compound, space group, system, method, result
Sc2InGaN4, C2/m, -, r²SCAN, lowest optical phonon at the zone centre (negative if imaginary) 109.3 cm⁻¹; mean lattice thermal conductivity at 300 K 5.268 W/(m K); mean lattice thermal conductivity at 300 K with a single isotope of each element 5.274 W/(m K)
Pb4CdS4Se, R3m, -, HSE, lowest optical phonon at the zone centre (negative if imaginary) 31.11 cm⁻¹
Ac2O3, P-3m1, at 8 GPa, GGA-PBEsol, lowest optical phonon at the zone centre (negative if imaginary) 89.09 cm⁻¹
YCo2NiB, P4/mmm, same cell size and shape as YRh2NiB, GGA-PBEsol, lowest optical phonon at the zone centre (negative if imaginary) 36.90 cm⁻¹
Ag2PbSTe2, Cmc21, -, PET-OMat-S (machine-learned potential), lowest optical phonon at the zone centre (negative if imaginary) 23.74 cm⁻¹
GaO, Immm, at 4 GPa, GGA-PBEsol, lowest optical phonon at the zone centre (negative if imaginary) 159.1 cm⁻¹; mean lattice thermal conductivity at 300 K 18.69 W/(m K); mean lattice thermal conductivity at 300 K with a single isotope of each element 18.85 W/(m K)
ZrSnO4, I-4m2, -, GGA-PBEsol, lowest optical phonon at the zone centre (negative if imaginary) 138.7 cm⁻¹; mean lattice thermal conductivity at 300 K 16.76 W/(m K); lattice thermal conductivity across the c axis at 300 K 20.14 W/(m K); mean lattice thermal conductivity at 300 K with a single isotope of each element 17.02 W/(m K)
SrBaTi2N4, P4mm, -, PET-OMat-S (machine-learned potential), lowest optical phonon at the zone centre (negative if imaginary) 120.4 cm⁻¹; mean lattice thermal conductivity at 300 K 5.396 W/(m K); lattice thermal conductivity across the c axis at 300 K 6.358 W/(m K); lattice thermal conductivity along the c axis at 300 K 3.472 W/(m K); mean lattice thermal conductivity at 300 K with a single isotope of each element 5.418 W/(m K)
Ba2AgCu, P4/mmm, -, GGA-PBEsol, lowest optical phonon at the zone centre (negative if imaginary) 44.99 cm⁻¹; resistivity from phonons at 300 K (in the basal plane) 34.06 μΩ cm; resistivity from phonons at 300 K (along c) 41.61 μΩ cm; electron-phonon coupling constant λ 0.707; electrons' mean free path at 300 K 3.594 nm
Ti5Ni3, P4/mmm, -, GGA-PBEsol, lowest optical phonon at the zone centre (negative if imaginary) 80.23 cm⁻¹
Ca2AuGa3, Cm, uniaxially strained by -0.8% along [001], GGA-PBEsol, lowest optical phonon at the zone centre (negative if imaginary) 73.75 cm⁻¹
B3N2P, C222, at 1.5 GPa, GGA-PBEsol, lowest optical phonon at the zone centre (negative if imaginary) 360.3 cm⁻¹; mean lattice thermal conductivity at 300 K 108.5 W/(m K); mean lattice thermal conductivity at 300 K with a single isotope of each element 115.7 W/(m K)